{"formula": "uncovered (110) face of molybdenum", "case": "surface Mo atom (bonded to 10 Mo, and to 2 C of the adsorbate; 0.1 Å above the adsorbate-free surface's top heavy atom; one of 2 alike) beside intact adsorbed SiPh(OMe)3, surface concentration Γ = 0.65 nm⁻²", "xc": "r2SCAN+rVV10", "minimum bond distance r_min(Mo–Mo) [Å]": 2.73, "maximum Mo–Mo bond length [Å]": 3.15, "distance from Mo to the nearest C atom of the adsorbate [Å]": 2.20, "length of the longest molybdenum–carbon bond to the adsorbed species [Å]": 2.49}